Relaxed structures from a DFT study of interstitial H at the (100) twin boundary in monoclinic HfO2

They can include metastable forms and reference structures, such as a clean host or a free molecule. Learned potentials proposed many of the starting structures, and made any amorphous part.

A periodic cell (HHf96O192, charge +1), relaxed in r2SCAN:
289
Lattice="10.3634 5.2949 0 0 10.5898 0 0 0 30.2967" pbc="T T T"
O 1.301 1.3 0.272
O 1.271 3.949 0.272
O 6.454 3.948 0.271
O 1.305 6.596 0.272
O 6.485 6.596 0.269
O 1.273 9.243 0.271
O 6.452 9.245 0.273
O 6.484 11.89 0.276
Hf 2.79 2.652 1.12
Hf 4.963 5.299 1.115
Hf 10.14 5.294 1.115
Hf 2.796 7.948 1.123
Hf 7.973 7.948 1.112
Hf 4.96 10.593 1.122
Hf 10.143 10.598 1.117
Hf 7.978 13.243 1.123
O 3.456 4.376 2.179
O 4.3 7.017 2.181
O 9.471 7.013 2.175
O 3.464 9.666 2.195
O 8.642 9.667 2.183
O 4.287 12.309 2.192
O 9.478 12.315 2.187
O 8.639 14.96 2.19
O 1.715 2.615 2.881
O 0.852 5.263 2.876
O 6.035 5.251 2.875
O 1.725 7.907 2.882
O 6.907 7.907 2.876
O 0.856 10.55 2.87
O 6.031 10.55 2.891
O 6.9 13.196 2.884
Hf 0.188 1.713 3.89
Hf 2.37 4.38 3.899
Hf 7.546 4.359 3.918
Hf 0.21 7.016 3.911
Hf 5.395 7.005 3.9
Hf 2.367 9.663 3.916
Hf 7.559 9.66 3.905
Hf 5.387 12.308 3.904
O 3.915 3.011 4.779
O 9.014 5.647 4.793
O 3.832 5.663 4.786
O 3.935 8.299 4.793
O 9.107 8.301 4.79
O 9.014 10.95 4.797
O 9.1 13.59 4.799
O 3.827 10.946 4.857
O 1.254 3.145 5.314
O 1.326 5.798 5.313
O 6.509 5.792 5.307
O 1.254 8.448 5.312
O 6.443 8.431 5.312
O 1.303 11.094 5.298
O 6.495 11.087 5.335
O 6.414 13.723 5.33
Hf 2.712 1.833 6.116
Hf 4.955 4.463 6.171
Hf 2.793 7.091 6.174
Hf 7.994 7.07 6.178
Hf 5.001 9.67 6.157
Hf 10.136 9.733 6.185
Hf 7.998 12.373 6.181
Hf 10.14 15.018 6.183
H 5.226 12.171 6.899
O 3.441 3.55 7.201
O 4.322 6.217 7.215
O 9.516 6.192 7.218
O 8.628 8.831 7.218
O 3.444 8.903 7.214
O 9.492 11.474 7.233
O 4.464 11.633 7.188
O 8.625 14.121 7.226
O 1.791 1.719 7.923
O 0.865 4.399 7.923
O 6.036 4.42 7.92
O 1.734 7.069 7.923
O 6.914 7.06 7.922
O 0.849 9.697 7.93
O 6.032 9.723 7.949
O 6.857 12.364 7.92
Hf 0.223 0.863 8.97
Hf 2.392 3.518 8.964
Hf 0.222 6.163 8.977
Hf 5.398 6.168 8.97
Hf 2.376 8.815 8.972
Hf 7.565 8.802 8.969
Hf 7.552 14.113 8.972
Hf 5.45 11.435 9.13
O 3.95 2.155 9.845
O 3.852 4.802 9.832
O 9.037 4.804 9.83
O 9.113 7.447 9.832
O 3.92 7.454 9.835
O 3.87 10.108 9.825
O 9.041 10.095 9.838
O 9.106 12.745 9.834
O 1.266 2.292 10.338
O 1.344 4.939 10.351
O 6.524 4.935 10.352
O 1.255 7.586 10.356
O 6.435 7.584 10.353
O 1.352 10.234 10.353
O 6.55 10.221 10.399
O 6.457 12.87 10.382
Hf 4.968 3.591 11.246
Hf 2.805 6.226 11.234
Hf 7.995 6.228 11.233
Hf 10.159 8.869 11.231
Hf 2.806 11.528 11.244
Hf 10.154 14.173 11.232
Hf 4.963 8.854 11.25
Hf 8.032 11.522 11.262
O 3.455 2.69 12.272
O 4.324 5.336 12.27
O 9.507 5.334 12.268
O 3.453 7.979 12.274
O 8.64 7.983 12.267
O 4.332 10.631 12.26
O 9.524 10.621 12.277
O 8.655 13.272 12.282
O 1.72 0.924 12.963
O 0.884 3.566 12.963
O 6.067 3.572 12.965
O 1.72 6.217 12.966
O 6.902 6.218 12.961
O 0.884 8.869 12.961
O 6.054 8.857 12.969
O 6.911 11.509 12.972
Hf 2.383 2.643 14.031
Hf 0.225 5.284 14.036
Hf 5.401 5.292 14.03
Hf 2.378 7.936 14.031
Hf 7.567 7.935 14.025
Hf 0.216 10.582 14.027
Hf 5.4 10.585 14.027
Hf 7.565 13.232 14.034
O 3.876 3.994 14.878
O 3.907 6.642 14.878
O 9.087 6.639 14.878
O 3.873 9.29 14.876
O 9.059 9.286 14.879
O 3.908 11.935 14.876
O 9.09 11.934 14.88
O 9.056 14.583 14.879
O 1.315 1.343 15.417
O 1.286 3.99 15.421
O 6.465 3.993 15.42
O 1.317 6.638 15.422
O 6.498 6.64 15.418
O 1.282 9.285 15.419
O 6.466 9.288 15.416
O 6.497 11.936 15.421
Hf 4.971 2.641 16.289
Hf 2.811 5.289 16.291
Hf 7.989 5.289 16.29
Hf 4.972 7.938 16.287
Hf 10.152 7.934 16.289
Hf 2.808 10.583 16.288
Hf 7.99 10.582 16.289
Hf 10.152 13.23 16.291
O 3.466 3.57 17.335
O 4.314 6.218 17.334
O 9.494 6.217 17.334
O 3.465 8.864 17.333
O 8.647 8.864 17.334
O 4.311 11.512 17.334
O 9.494 11.511 17.336
O 8.647 14.159 17.335
O 0.87 2.683 18.026
O 1.727 5.332 18.027
O 6.908 5.332 18.027
O 0.869 7.979 18.027
O 6.051 7.98 18.025
O 1.726 10.626 18.026
O 6.907 10.627 18.026
O 6.051 13.274 18.026
Hf 0.219 0.932 19.078
Hf 2.375 3.58 19.077
Hf 0.219 6.227 19.078
Hf 5.401 6.228 19.078
Hf 2.375 8.875 19.076
Hf 7.557 8.875 19.077
Hf 5.4 11.523 19.077
Hf 7.556 14.17 19.077
O 3.848 2.295 19.94
O 3.926 4.943 19.94
O 9.108 4.942 19.94
O 3.848 7.59 19.939
O 9.03 7.589 19.939
O 3.926 10.238 19.94
O 9.107 10.237 19.941
O 9.03 12.884 19.94
O 1.335 2.156 20.462
O 1.256 4.803 20.462
O 6.438 4.803 20.462
O 1.336 7.451 20.463
O 6.517 7.451 20.462
O 1.256 10.098 20.461
O 6.437 10.098 20.461
O 6.517 12.746 20.462
Hf 4.963 3.517 21.33
Hf 2.808 6.164 21.331
Hf 7.99 6.164 21.331
Hf 4.963 8.812 21.33
Hf 10.145 8.812 21.33
Hf 2.808 11.459 21.331
Hf 7.99 11.459 21.331
Hf 10.145 14.107 21.33
O 3.45 4.409 22.37
O 4.319 7.057 22.37
O 9.501 7.057 22.37
O 3.45 9.704 22.37
O 8.632 9.704 22.37
O 4.319 12.352 22.37
O 9.501 12.352 22.37
O 8.632 14.999 22.37
O 1.729 0.885 23.076
O 0.858 3.532 23.077
O 6.04 3.532 23.077
O 1.729 6.18 23.076
O 6.91 6.18 23.076
O 0.858 8.827 23.077
O 6.04 8.827 23.076
O 6.91 11.475 23.077
Hf 0.215 1.777 24.114
Hf 2.37 4.424 24.114
Hf 7.552 4.424 24.114
Hf 0.215 7.072 24.114
Hf 5.397 7.072 24.114
Hf 2.37 9.719 24.113
Hf 7.551 9.719 24.114
Hf 5.397 12.367 24.114
O 3.842 3.137 24.985
O 3.923 5.785 24.985
O 9.105 5.786 24.985
O 3.842 8.432 24.984
O 9.024 8.433 24.984
O 3.923 11.08 24.986
O 9.104 11.081 24.985
O 9.024 13.727 24.984
O 1.33 2.999 25.507
O 1.253 5.646 25.506
O 6.434 5.646 25.506
O 1.33 8.294 25.507
O 6.511 8.294 25.507
O 1.253 10.941 25.507
O 6.435 10.941 25.507
O 6.511 13.589 25.508
Hf 2.803 1.714 26.368
Hf 4.96 4.361 26.367
Hf 2.803 7.008 26.367
Hf 7.984 7.009 26.367
Hf 4.96 9.656 26.367
Hf 10.141 9.656 26.367
Hf 7.985 12.303 26.368
Hf 10.142 14.951 26.367
O 4.309 2.609 27.421
O 3.453 5.257 27.42
O 8.634 5.256 27.419
O 4.307 7.905 27.42
O 9.49 7.904 27.419
O 3.453 10.552 27.421
O 8.634 10.552 27.421
O 9.49 13.2 27.42
O 1.714 1.725 28.113
O 0.865 4.372 28.112
O 6.046 4.372 28.113
O 1.713 7.019 28.111
O 6.894 7.02 28.111
O 0.865 9.667 28.113
O 6.046 9.668 28.113
O 6.895 12.315 28.114
Hf 0.206 2.652 29.155
Hf 2.371 5.3 29.155
Hf 7.552 5.3 29.153
Hf 0.208 7.947 29.155
Hf 5.387 7.948 29.154
Hf 2.37 10.596 29.156
Hf 7.551 10.597 29.155
Hf 5.388 13.242 29.157
O 3.862 3.947 30.027
O 3.895 6.597 30.025
O 9.076 6.596 30.023
O 3.864 9.245 30.033
O 9.043 9.245 30.026
O 3.894 11.891 30.032
O 9.076 11.893 30.028
O 9.044 14.538 30.029

A periodic cell (HHf96O192, charge +1), relaxed in r2SCAN:
289
Lattice="10.3634 5.2949 0 0 10.5898 0 0 0 30.2967" pbc="T T T"
O 1.317 1.302 0.273
O 1.285 3.948 0.276
O 6.468 3.948 0.272
O 1.315 6.595 0.271
O 6.499 6.596 0.272
O 1.285 9.243 0.269
O 6.465 9.244 0.272
O 6.496 11.89 0.271
Hf 2.809 2.651 1.122
Hf 4.98 5.3 1.12
Hf 10.16 5.301 1.112
Hf 2.807 7.946 1.115
Hf 7.99 7.951 1.117
Hf 4.973 10.596 1.123
Hf 10.155 10.596 1.123
Hf 7.993 13.236 1.115
O 3.482 4.366 2.192
O 4.314 7.023 2.179
O 9.491 7.02 2.183
O 3.47 9.665 2.181
O 8.655 9.667 2.187
O 4.305 12.313 2.195
O 9.494 12.312 2.19
O 8.662 14.956 2.175
O 1.739 2.608 2.891
O 0.87 5.254 2.884
O 6.055 5.262 2.881
O 1.735 7.899 2.875
O 6.918 7.91 2.876
O 0.863 10.554 2.876
O 6.045 10.555 2.882
O 6.914 13.198 2.87
Hf 0.21 1.717 3.905
Hf 2.383 4.365 3.904
Hf 7.582 4.36 3.89
Hf 0.224 7.007 3.918
Hf 5.399 7.027 3.899
Hf 2.375 9.652 3.9
Hf 7.56 9.663 3.911
Hf 5.403 12.311 3.916
O 3.855 5.658 4.779
O 9.026 5.653 4.79
O 3.938 8.311 4.786
O 9.119 8.303 4.797
O 3.835 10.946 4.793
O 9.033 10.943 4.799
O 9.119 13.589 4.793
O 3.943 3.004 4.857
O 1.274 3.145 5.335
O 1.355 5.78 5.33
O 6.516 5.792 5.314
O 1.26 8.439 5.307
O 6.444 8.445 5.313
O 1.327 11.079 5.312
O 6.515 11.095 5.312
O 6.466 13.742 5.298
Hf 5.057 4.481 6.116
Hf 2.768 1.728 6.158
Hf 2.814 7.111 6.171
Hf 7.997 7.086 6.185
Hf 4.976 9.738 6.174
Hf 10.135 9.725 6.181
Hf 7.993 12.37 6.183
Hf 10.139 15.012 6.178
H 2.544 4.229 6.899
O 3.306 3.691 7.188
O 4.329 6.198 7.201
O 9.505 6.184 7.218
O 8.64 8.827 7.233
O 3.448 8.865 7.215
O 9.508 11.474 7.226
O 4.326 11.55 7.214
O 8.617 14.135 7.218
O 1.737 1.78 7.949
O 0.912 4.421 7.92
O 5.978 4.366 7.923
O 6.905 7.046 7.923
O 1.733 7.067 7.92
O 0.856 9.707 7.922
O 6.036 9.716 7.923
O 6.92 12.344 7.93
Hf 0.204 0.86 8.969
Hf 0.218 6.171 8.972
Hf 5.378 6.166 8.964
Hf 2.372 8.815 8.97
Hf 7.547 8.81 8.977
Hf 5.394 11.463 8.973
Hf 7.546 14.1 8.97
Hf 2.32 3.492 9.13
O 3.899 2.165 9.825
O 3.819 4.802 9.845
O 9.02 4.8 9.832
O 3.917 7.45 9.832
O 9.092 7.448 9.838
O 3.849 10.101 9.835
O 9.027 10.097 9.834
O 9.096 12.747 9.83
O 6.504 4.939 10.338
O 1.22 2.278 10.399
O 1.312 4.928 10.382
O 1.246 7.583 10.352
O 6.425 7.587 10.351
O 1.334 10.232 10.353
O 6.514 10.234 10.356
O 6.418 12.881 10.353
Hf 4.964 3.586 11.244
Hf 2.802 6.239 11.246
Hf 7.974 6.221 11.231
Hf 4.965 8.874 11.234
Hf 7.979 11.526 11.232
Hf 10.138 14.17 11.233
Hf 10.101 8.875 11.262
Hf 2.806 11.501 11.25
O 3.438 2.688 12.26
O 4.314 5.337 12.272
O 9.493 5.335 12.267
O 3.446 7.983 12.27
O 8.609 7.974 12.277
O 4.316 10.626 12.274
O 9.477 10.624 12.282
O 8.626 13.277 12.268
O 1.715 0.914 12.969
O 0.859 3.567 12.972
O 6.05 3.571 12.963
O 1.703 6.22 12.965
O 6.885 6.213 12.963
O 0.867 8.865 12.961
O 6.049 8.864 12.966
O 6.885 11.517 12.961
Hf 2.369 2.643 14.027
Hf 0.204 5.289 14.034
Hf 5.387 5.29 14.031
Hf 2.369 7.94 14.03
Hf 7.545 7.932 14.036
Hf 0.202 10.583 14.025
Hf 5.391 10.583 14.031
Hf 7.554 13.229 14.027
O 3.862 3.992 14.876
O 3.894 6.642 14.878
O 9.074 6.639 14.879
O 3.862 9.289 14.878
O 9.043 9.286 14.88
O 3.896 11.937 14.876
O 9.077 11.935 14.879
O 9.046 14.581 14.878
O 1.303 1.346 15.416
O 1.272 3.994 15.421
O 6.455 3.99 15.417
O 1.304 6.641 15.42
O 6.483 6.637 15.421
O 1.272 9.288 15.418
O 6.453 9.286 15.422
O 6.488 11.933 15.419
Hf 4.962 2.64 16.288
Hf 2.798 5.289 16.289
Hf 7.98 5.286 16.289
Hf 4.958 7.937 16.291
Hf 10.143 7.935 16.289
Hf 2.797 10.585 16.287
Hf 7.981 10.583 16.291
Hf 10.144 13.231 16.29
O 3.458 3.57 17.333
O 4.303 6.217 17.335
O 9.486 6.216 17.334
O 3.455 8.865 17.334
O 8.639 8.864 17.336
O 4.304 11.511 17.333
O 9.486 11.511 17.335
O 8.639 14.159 17.334
O 0.862 2.684 18.026
O 1.719 5.332 18.026
O 6.9 5.331 18.026
O 0.862 7.98 18.027
O 6.043 7.98 18.027
O 1.718 10.627 18.025
O 6.9 10.626 18.027
O 6.044 13.274 18.026
Hf 0.213 0.933 19.077
Hf 2.369 3.58 19.077
Hf 0.213 6.228 19.077
Hf 5.395 6.228 19.077
Hf 2.369 8.876 19.078
Hf 7.551 8.875 19.078
Hf 5.394 11.523 19.076
Hf 7.551 14.17 19.078
O 3.844 2.295 19.94
O 3.922 4.942 19.94
O 9.103 4.942 19.939
O 3.844 7.59 19.94
O 9.026 7.59 19.941
O 3.921 10.237 19.939
O 9.103 10.237 19.94
O 9.025 12.885 19.94
O 1.332 2.156 20.461
O 1.253 4.803 20.462
O 6.434 4.803 20.462
O 1.332 7.451 20.462
O 6.514 7.45 20.462
O 1.252 10.099 20.462
O 6.434 10.098 20.463
O 6.513 12.745 20.461
Hf 4.961 3.517 21.331
Hf 2.807 6.165 21.33
Hf 7.988 6.165 21.33
Hf 4.961 8.812 21.331
Hf 10.143 8.812 21.331
Hf 2.806 11.46 21.33
Hf 7.988 11.459 21.33
Hf 10.143 14.107 21.331
O 3.45 4.41 22.37
O 8.632 4.409 22.37
O 4.319 7.056 22.37
O 9.501 7.057 22.37
O 3.45 9.704 22.37
O 8.632 9.704 22.37
O 4.319 12.352 22.37
O 9.501 12.351 22.37
O 1.73 0.885 23.076
O 0.859 3.532 23.076
O 6.041 3.532 23.076
O 1.73 6.179 23.077
O 6.911 6.179 23.077
O 0.859 8.827 23.076
O 6.041 8.827 23.076
O 6.911 11.474 23.077
Hf 0.218 1.777 24.114
Hf 2.373 4.424 24.114
Hf 7.554 4.424 24.114
Hf 0.218 7.072 24.114
Hf 5.4 7.072 24.114
Hf 2.373 9.719 24.114
Hf 7.554 9.719 24.114
Hf 5.4 12.367 24.113
O 3.847 3.138 24.986
O 3.927 5.785 24.985
O 9.109 5.785 24.984
O 3.847 8.433 24.985
O 9.029 8.433 24.986
O 3.927 11.08 24.984
O 9.109 11.08 24.984
O 9.028 13.728 24.985
O 1.335 2.999 25.507
O 1.258 5.647 25.508
O 6.44 5.647 25.507
O 1.335 8.294 25.506
O 6.517 8.294 25.506
O 1.258 10.942 25.507
O 6.44 10.942 25.507
O 6.516 13.589 25.507
Hf 2.81 1.714 26.367
Hf 4.967 4.361 26.368
Hf 2.81 7.008 26.367
Hf 7.992 7.009 26.367
Hf 4.967 9.655 26.367
Hf 10.148 9.656 26.368
Hf 7.991 12.303 26.367
Hf 10.149 14.951 26.367
O 4.317 2.61 27.421
O 3.461 5.257 27.421
O 8.643 5.257 27.419
O 4.317 7.904 27.42
O 9.499 7.905 27.421
O 3.462 10.553 27.42
O 8.643 10.552 27.42
O 9.499 13.198 27.419
O 1.724 1.725 28.113
O 0.874 4.373 28.114
O 6.056 4.373 28.113
O 1.724 7.019 28.113
O 6.905 7.02 28.112
O 0.876 9.667 28.111
O 6.057 9.666 28.111
O 6.905 12.315 28.113
Hf 0.218 2.654 29.155
Hf 2.382 5.3 29.157
Hf 7.564 5.3 29.155
Hf 0.217 7.947 29.153
Hf 5.399 7.948 29.155
Hf 2.383 10.595 29.154
Hf 7.562 10.595 29.155
Hf 5.399 13.243 29.156
O 3.875 3.949 30.032
O 3.907 6.595 30.027
O 9.089 6.597 30.027
O 3.875 9.245 30.026
O 9.057 9.246 30.028
O 3.906 11.893 30.033
O 9.088 11.89 30.029
O 9.057 14.538 30.023

A periodic cell (HHf96O192, charge +1), relaxed in r2SCAN:
289
Lattice="10.3634 5.2949 0 0 10.5898 0 0 0 30.2967" pbc="T T T"
O 1.303 1.302 0.271
O 1.271 3.951 0.273
O 6.455 3.952 0.271
O 1.305 6.596 0.273
O 6.486 6.598 0.27
O 1.271 9.244 0.271
O 6.452 9.247 0.268
O 6.484 11.895 0.27
Hf 2.796 2.653 1.117
Hf 4.963 5.304 1.122
Hf 10.141 5.299 1.119
Hf 7.977 7.949 1.115
Hf 2.8 7.95 1.117
Hf 4.954 10.601 1.113
Hf 10.142 10.596 1.122
Hf 7.975 13.245 1.124
O 3.459 4.372 2.186
O 4.294 7.016 2.188
O 9.475 7.018 2.184
O 3.459 9.669 2.183
O 8.632 9.671 2.177
O 4.294 12.319 2.186
O 9.487 12.324 2.18
O 8.64 14.963 2.188
O 1.723 2.606 2.876
O 0.847 5.255 2.889
O 6.035 5.257 2.881
O 1.726 7.907 2.874
O 6.887 7.909 2.866
O 0.855 10.55 2.879
O 6.019 10.56 2.871
O 6.902 13.198 2.882
Hf 0.211 1.704 3.903
Hf 2.373 4.358 3.905
Hf 7.547 4.363 3.916
Hf 0.215 7.032 3.899
Hf 5.388 7.008 3.916
Hf 2.374 9.659 3.915
Hf 7.511 9.658 3.887
Hf 5.383 12.312 3.918
O 8.992 10.96 4.749
O 3.913 3.004 4.811
O 3.827 5.652 4.796
O 9.018 5.655 4.797
O 3.923 8.299 4.793
O 9.085 8.31 4.766
O 3.835 10.946 4.797
O 9.107 13.596 4.796
O 1.228 3.141 5.303
O 1.308 5.778 5.324
O 6.505 5.786 5.319
O 1.258 8.432 5.314
O 6.436 8.436 5.315
O 1.326 11.083 5.317
O 6.501 11.085 5.311
O 6.43 13.733 5.317
Hf 10.092 9.746 6.019
Hf 2.787 1.778 6.185
Hf 4.956 4.433 6.179
Hf 2.803 7.07 6.176
Hf 7.99 7.068 6.177
Hf 4.956 9.723 6.171
Hf 7.977 12.378 6.18
Hf 10.145 15.012 6.178
O 3.387 3.578 7.226
O 4.33 6.19 7.219
O 9.506 6.171 7.228
O 3.445 8.817 7.226
O 8.684 8.817 7.228
O 4.314 11.487 7.225
O 9.51 11.457 7.199
O 8.629 14.12 7.227
O 1.739 1.745 7.948
O 6.026 4.399 7.93
O 1.735 6.983 7.934
O 6.917 7.059 7.923
O 0.857 9.669 7.933
O 6.049 9.706 7.916
O 6.914 12.35 7.931
O 0.714 4.251 7.96
H 10.317 9.003 8.247
Hf 0.223 0.833 8.978
Hf 2.467 3.463 9.033
Hf 0.177 6.214 8.991
Hf 5.402 6.163 8.966
Hf 2.385 8.795 8.975
Hf 7.543 8.808 8.968
Hf 5.406 11.447 8.963
Hf 7.548 14.111 8.971
O 3.925 2.152 9.835
O 9.033 4.799 9.842
O 3.924 7.438 9.837
O 9.127 7.458 9.819
O 3.853 10.088 9.835
O 9.047 10.093 9.813
O 9.099 12.749 9.837
O 3.876 4.791 9.851
O 1.352 4.939 10.291
O 6.442 7.591 10.35
O 1.264 2.286 10.37
O 6.528 4.944 10.356
O 1.244 7.587 10.356
O 1.347 10.223 10.362
O 6.528 10.231 10.352
O 6.435 12.88 10.358
Hf 2.812 6.222 11.233
Hf 7.997 6.231 11.231
Hf 4.969 8.87 11.238
Hf 10.155 8.873 11.245
Hf 2.809 11.505 11.25
Hf 7.983 11.521 11.243
Hf 10.147 14.175 11.248
Hf 4.991 3.583 11.258
O 3.465 2.68 12.268
O 4.323 5.335 12.279
O 9.507 5.339 12.274
O 3.454 7.978 12.266
O 8.643 7.984 12.265
O 4.327 10.622 12.273
O 9.511 10.629 12.258
O 8.636 13.273 12.273
O 1.722 0.921 12.969
O 0.892 3.577 12.957
O 6.072 3.578 12.973
O 1.714 6.22 12.954
O 6.903 6.221 12.958
O 0.879 8.868 12.967
O 6.064 8.866 12.962
O 6.899 11.514 12.965
Hf 2.389 2.643 14.029
Hf 0.219 5.292 14.027
Hf 5.402 5.297 14.034
Hf 2.382 7.937 14.026
Hf 7.565 7.937 14.026
Hf 0.216 10.587 14.034
Hf 5.399 10.582 14.031
Hf 7.569 13.232 14.036
O 3.878 3.995 14.877
O 3.905 6.643 14.878
O 9.088 6.642 14.877
O 3.874 9.289 14.877
O 9.058 9.29 14.873
O 3.908 11.937 14.877
O 9.09 11.936 14.876
O 9.057 14.584 14.879
O 1.317 1.348 15.418
O 1.284 3.994 15.413
O 6.467 3.994 15.423
O 1.315 6.64 15.413
O 6.497 6.643 15.416
O 1.284 9.288 15.42
O 6.466 9.287 15.417
O 6.499 11.935 15.419
Hf 4.973 2.643 16.291
Hf 2.808 5.289 16.29
Hf 7.99 5.29 16.292
Hf 4.971 7.938 16.29
Hf 10.154 7.938 16.289
Hf 2.808 10.585 16.291
Hf 7.99 10.583 16.29
Hf 10.155 13.232 16.291
O 3.465 3.57 17.332
O 4.314 6.218 17.333
O 9.496 6.219 17.333
O 3.466 8.866 17.334
O 8.647 8.865 17.332
O 4.314 11.513 17.333
O 9.496 11.513 17.332
O 8.648 14.161 17.334
O 0.87 2.686 18.025
O 1.726 5.333 18.024
O 6.909 5.335 18.026
O 0.872 7.98 18.025
O 6.052 7.98 18.025
O 1.726 10.629 18.026
O 6.908 10.628 18.025
O 6.052 13.276 18.026
Hf 0.219 0.935 19.078
Hf 2.376 3.582 19.078
Hf 0.219 6.229 19.079
Hf 5.4 6.229 19.079
Hf 2.376 8.877 19.079
Hf 7.557 8.877 19.078
Hf 5.401 11.524 19.078
Hf 7.558 14.172 19.079
O 3.849 2.296 19.938
O 3.925 4.944 19.939
O 9.108 4.944 19.939
O 3.849 7.591 19.938
O 9.03 7.591 19.938
O 3.926 10.239 19.939
O 9.107 10.239 19.939
O 9.031 12.886 19.938
O 1.336 2.158 20.461
O 1.256 4.805 20.46
O 6.437 4.805 20.461
O 1.336 7.453 20.461
O 6.518 7.453 20.461
O 1.256 10.1 20.46
O 6.438 10.1 20.46
O 6.518 12.748 20.461
Hf 4.963 3.519 21.331
Hf 2.809 6.166 21.332
Hf 7.99 6.166 21.332
Hf 4.964 8.814 21.331
Hf 10.145 8.814 21.331
Hf 2.809 11.461 21.332
Hf 7.991 11.461 21.332
Hf 10.145 14.109 21.331
O 3.45 4.411 22.369
O 8.632 4.411 22.369
O 4.32 7.059 22.369
O 9.502 7.059 22.369
O 3.45 9.706 22.369
O 8.632 9.706 22.369
O 4.32 12.354 22.369
O 9.502 12.354 22.369
O 1.728 0.886 23.075
O 0.86 3.533 23.075
O 6.041 3.533 23.075
O 1.728 6.181 23.075
O 6.91 6.181 23.075
O 0.86 8.828 23.076
O 6.041 8.828 23.075
O 6.91 11.476 23.075
Hf 0.216 1.778 24.115
Hf 2.37 4.426 24.115
Hf 7.552 4.426 24.115
Hf 0.216 7.073 24.116
Hf 5.397 7.074 24.115
Hf 2.37 9.721 24.115
Hf 7.552 9.721 24.115
Hf 5.398 12.368 24.115
O 3.843 3.14 24.983
O 3.923 5.788 24.984
O 9.104 5.787 24.984
O 3.843 8.434 24.983
O 9.025 8.435 24.983
O 3.923 11.083 24.984
O 9.105 11.082 24.984
O 9.025 13.729 24.983
O 1.331 3.001 25.506
O 1.253 5.648 25.505
O 6.434 5.649 25.505
O 1.331 8.296 25.506
O 6.513 8.296 25.506
O 1.253 10.943 25.505
O 6.435 10.943 25.505
O 6.512 13.591 25.506
Hf 2.804 1.716 26.368
Hf 4.96 4.364 26.368
Hf 2.803 7.01 26.369
Hf 7.986 7.01 26.368
Hf 4.96 9.658 26.367
Hf 10.142 9.658 26.369
Hf 7.985 12.305 26.369
Hf 10.142 14.952 26.368
O 4.309 2.613 27.419
O 3.453 5.26 27.42
O 8.634 5.258 27.419
O 4.309 7.907 27.418
O 9.491 7.907 27.419
O 3.452 10.554 27.419
O 8.635 10.554 27.42
O 9.491 13.201 27.42
O 1.712 1.726 28.11
O 0.867 4.373 28.112
O 6.048 4.374 28.111
O 1.713 7.022 28.112
O 6.896 7.022 28.111
O 0.865 9.668 28.111
O 6.048 9.669 28.11
O 6.895 12.317 28.111
Hf 0.207 2.655 29.157
Hf 2.371 5.303 29.157
Hf 7.553 5.302 29.156
Hf 0.206 7.948 29.159
Hf 5.39 7.95 29.155
Hf 2.368 10.596 29.154
Hf 7.552 10.598 29.157
Hf 5.39 13.247 29.156
O 3.864 3.953 30.028
O 3.897 6.601 30.027
O 9.077 6.598 30.025
O 3.862 9.247 30.023
O 9.045 9.245 30.025
O 3.893 11.896 30.024
O 9.076 11.892 30.029
O 9.044 14.54 30.028
